the (101) Fe₂MnF₈ surface in #121 (8.7 Å slab) was studied in PBEsol+DMFT (remark: not the ground state), where its largest lasting moment of a d shell in the paramagnet equals 4.908 μB and its largest instantaneous moment of a d shell equals 4.917 μB.

Within DFT (r2SCAN), the (110) ordered InP₀.₅Sb₀.₅ surface in #122 (6.6 Å slab) is found to have an electron affinity of 4.45 eV.

Within EAM (force field), Cu₃NiCo₂ in #156 is found to have an elastic constant C44 of 46.07 GPa, a Poisson's ratio (Hill average) of 0.313, a longitudinal speed of sound in a polycrystal of 5.008 km/s, a transverse speed of sound in a polycrystal of 2.614 km/s and an elastic Debye temperature of 385.7 K.

Ca2GeS4 in Fddd was studied in DFT (PBEsol), where its mean electron mass equals 0.56 m_e.

Within hybrid DFT (HSE06), a substitutional palladium impurity at the copper site (PdCu) in GaCuAuSc in #216 (1/8 substitution) is found to have a substitution energy of -1.02 eV.

the (010) Ni₂PdGe₂ surface in #6 (5.5 Å slab) was studied in BLYP (remark: doubtful: it includes the strain energy of another functional's geometry), where its surface energy equals 0.79 J/m2.

the (110) Zn₂AuTi surface in #225 (6.6 Å slab) was studied in DFT (r2SCAN), where its mean distance to the nearest neighbour equals 2.655 Å, its distance between the film's outermost nuclei equals 4.879 Å and its shortest distance between two atoms equals 2.606 Å.

A substitutional cadmium impurity at the aluminum site (CdAl) (6-fold site) in mullite-type Al₄Bi₂O₉ (1/8 substitution) was studied in DFT (PBEsol), where its substitution energy equals 7.33 eV.

AlGaCu₄TiSc in #123 was studied in DFT (PBEsol), where its density of states within about 0.4 eV of the Fermi level equals 0.316 states/eV per atom.

Within r2SCAN+D3(BJ)-ATM, the (010) alpha-dirubidium telluride surface in #62 (8.2 Å slab) is found to have a computed smallest direct gap of 1.835 eV.

Within DFT-LDA, a film with its surfaces parallel to the (001) planes of scandium monogermanide (thickness ~10 Å, Zr replacing the outermost Sc atoms) is found to have a work function of 3.78 eV.

PdNiCo₈Fe₃ in #8 was studied in SevenNet-0 (machine-learned potential), where its bulk modulus equals 184 GPa.

Within HSE03, the (100) surface of Ba2CdB2O6 in C2/m (12.7 Å film) is found to have a computed band gap of 3.84 eV.

PtTeSe₃S in #1 was studied in r2SCAN+rVV10, where its shear modulus (Hill average) equals 16.84 GPa, its Young's modulus (Hill average) equals 43.62 GPa, its energy of mixing from PtTeSe4 and PtTeS4 in the C2/m structure equals 1.530 meV/atom and its Poisson's ratio (Hill average) equals 0.295.

A film with its surfaces parallel to the (101̄1) planes of PbLi₂Na₂Sb₂ (film thickness ~8 Å, plane indexed on the ordered lattice, Ag replacing the outermost Li atoms) was studied in DFT (PBEsol), where its electron affinity equals 3.60 eV.

Within vdW-DF2, a (100) film of Ba3Al2GeSi (about 11 Å thick (on the ordered crystal's own axes), with Mg for the outermost Al) is found to have a density of states within about 0.2 eV of the Fermi level of 0.553 states/eV per atom.

the (101̄0) Ga₄NiRu₂La surface in #166 (4.8 Å slab) was studied in HSE12s, where its computed band gap equals 0.00 eV.

Within DFT (PBEsol), the (100) ZnPdSrGe₂ surface in #119 (6.4 Å slab) is found to have a surface energy of 1.07 J/m2.

Within DFT-LDA, AlAu in #129 is found to have a density of states within about 0.2 eV of the Fermi level of 0.281 states/eV per atom and a mean Fermi velocity of 8.138 10⁵ m/s.

the (010) SnBaS₃ surface in #62 (5.9 Å slab) was studied in DFT-LDA, where its computed smallest direct gap equals 1.832 eV.

Within hybrid DFT (HSE06), a neutral titanium-site vacancy (VTi) (site 1 of 3) in Al₂TaTi₅C₄ in #164 (periodic cell with 48 atoms) is found to have a density of states within about 0.4 eV of the Fermi level of 0.277 states/eV per atom.

Within PET-OMAD-S (machine-learned potential), W₄TaTi in #65 is found to have an energy of formation of -0.09 eV/atom.

A neutral nitrogen-site vacancy (VN) (site 4 of 8) in Al₆GaScN₈ in #6 (32-atom simulation cell, with respect to the elemental phases) was studied in DFT (PBEsol), where its defect formation energy equals 4.28 eV.

Within hybrid DFT (HSE06), Zn₇MgSSe₇ in #8 is found to have a computed widest gap near the Fermi level of 2.562 eV and a computed gap between filled and empty levels of 2.562 eV.

ZnMnBaF₆ in #149 was studied in AM05, where its largest spin moment on one atom equals 4.592 μB.

SrCaBi2O6 in R3 was studied in DFT (PBEsol) (remark: doubtful), where its mean electronic relative permittivity equals 8.045 and its long-wavelength refractive index (mean over directions) equals 2.836.

Zn₇S₃Te₄ in #44 was studied in DFT (r2SCAN), where its lattice constant a equals 4.112 Å, its lattice constant b equals 28.96 Å, its lattice constant c equals 5.741 Å, its density equals 5.169 g/cm³, its mean distance to the nearest neighbour equals 2.456 Å and its mean distance from Te to its 4 nearest neighbours equals 2.609 Å.

A film with its surfaces parallel to the (100) planes of Au₃BaGe (film thickness ~12 Å, plane indexed on the ordered lattice, Cu replacing the outermost Au atoms) was studied in hybrid DFT (HSE06), where its computed band gap equals 0.00 eV.

Within TM, NbTa₅As₃P₃ in #156 is found to have a density of states within about 0.4 eV of the Fermi level of 0.209 states/eV per atom.

Ti6CoSe2 in P31m was studied in r2SCAN+rVV10, where its density of states within about 0.4 eV of the Fermi level equals 0.709 states/eV per atom.

Within DFT (PBEsol), TiAu3Zn3 in R-3 is found to have a volume of 16.4 Å³/atom.

SnZnCa₂ in #123 was studied in r2SCAN+D3(BJ)-ATM, where its density of states within about 0.4 eV of the Fermi level equals 0.376 states/eV per atom.